When YScInN3 (I4mm) is calculated with optB86b-vdW, the direction-averaged hole mass mh (harmonic mean) is 0.390 m0.

When rhombohedral InAl4P2As3 (#160) is calculated with PBE+D3(BJ), the direction-averaged hole mass mh (harmonic mean) is 0.279 m0.

When a free-standing 2D crystal of As4Se4BrClI2 is calculated with DFT (PBE), the direction-averaged hole mass mh (harmonic mean) is 0.960 m0.

When hexagonal aluminum monosulfide (#186) (keeping the GaS lattice) is calculated with DFT-LDA, the direction-averaged hole mass mh (harmonic mean) is 0.524 m0.

We ran GLLB-SC on monoclinic YScGa4N6 (#8) (ε_biax = +2.4% in the (001) plane, all other strains zero) and found that its direction-averaged hole mass mh (harmonic mean) is 1.915 m0.

We ran DFT (PBEsol) on rhombohedral ordered Al0.5Ga1.5O3 (#146) and found that its direction-averaged hole mass mh (harmonic mean) is 1.488 m0.

When Ga6AlP2As5 (R3m) (-2% uniaxial strain along [0001]) is calculated with r2SCAN meta-GGA, the direction-averaged hole mass mh (harmonic mean) is 0.193 m0, the total energy per atom referenced to zero strain is 4.305 meV per atom and the axial stress under uniaxial loading (tensile positive) is -3.042 GPa.

We ran DFT (PBE) on MgGeN2 (P3m1) (remark: doubtful: the gap is so narrow that the bands may be inverted) and found that its direction-averaged hole mass mh (harmonic mean) is 0.398 m0.

We ran GLLB-SC on gamma-Zn3P2O8 (P21/c) (+2% uniaxial strain along [010]) (remark: doubtful) and found that its direction-averaged hole mass mh (harmonic mean) is 2.600 m0.

When orthorhombic Pb2BiTaO6 (#25) is calculated with rev-vdW-DF2 (remark: doubtful), the direction-averaged hole mass mh (harmonic mean) is 1.400 m0.

When trigonal Cd2ZnSeTe2 (#156) is calculated with DFT (PBE) (remark: doubtful: the gap is so narrow that the bands may be inverted), the direction-averaged hole mass mh (harmonic mean) is 0.151 m0.

We ran DFT (PBEsol) on Ta3SbO10 (Pmm2) and found that its direction-averaged hole mass mh (harmonic mean) is 2.064 m0.

We ran DFT-LDA on hexagonal AlB5N6 (#189) and found that its direction-averaged hole mass mh (harmonic mean) is 0.867 m0.

When orthorhombic ordered Hf0.75Zr0.25O2 (#21) is calculated with DFT (PBEsol) (remark: doubtful), the direction-averaged hole mass mh (harmonic mean) is 1.089 m0.

When trigonal Zn6S5Se (#156) (-0.75% equibiaxial strain in (0001)) is calculated with DFT (PBEsol), the direction-averaged hole mass mh (harmonic mean) is 0.403 m0, the total energy per atom referenced to zero strain is 1.249 meV per atom and the mean in-plane stress (negative in compression) is -1.167 GPa.

We ran DFT (PBEsol) on baddeleyite-type titania (at a pressure of 8 GPa) (remark: doubtful) and found that its direction-averaged hole mass mh (harmonic mean) is 1.427 m0. Measurements on TiO2 (anatase, I41/amd) at ambient pressure find a hole mass of 0.8 m_e (298 K).

We ran optB88-vdW on monoclinic ordered GeS0.125Se0.875 (#8) (+0.8% equibiaxial strain in (001)) (remark: doubtful) and found that its direction-averaged hole mass mh (harmonic mean) is 0.470 m0.

When manganotapiolite (manganese tantalate) (keeping the MgTa2O6 lattice) is calculated with DFT (PBE) (remark: doubtful), the direction-averaged hole mass mh (harmonic mean) is 1.586 m0.

When cubic Ba2PSbO6 (#225) is calculated with DFT-LDA (remark: doubtful), the direction-averaged hole mass mh (harmonic mean) is 0.928 m0.

We ran DFT (PBEsol) on orthorhombic silver fluoroborate (#63) (keeping the NaBF4 lattice) (remark: doubtful) and found that its direction-averaged hole mass mh (harmonic mean) is 5.325 m0.

When monoclinic ordered GeS0.25Se0.75 (#6) is calculated with r2SCAN+rVV10, the direction-averaged hole mass mh (harmonic mean) is 1.249 m0.

We ran DFT (PBE) on RbO4Cl (F-43m) (remark: doubtful) and found that its direction-averaged hole mass mh (harmonic mean) is 3.404 m0.

We ran DFT (PBE) on orthorhombic ordered Ge0.25Si0.75O2 (#65) (-0.8% equibiaxial strain in (001)) and found that its direction-averaged hole mass mh (harmonic mean) is 1.237 m0.

When MgB2H8 (P42nm) (-1% biaxial strain in the (100) plane) is calculated with DFT (PBEsol) (remark: doubtful), the direction-averaged hole mass mh (harmonic mean) is 2.246 m0.